Computed values

DFT (r2SCAN) predicts that the Si<sub>Zr</sub>–F<sub>i</sub> complex in monoclinic ZrO<sub>2</sub> in P2<sub>1</sub>/c, #14 (charge -1, C1 symmetry) has a Si–F bond length at the defect of 1.538 Å and a total spin magnetic moment of 0 μB.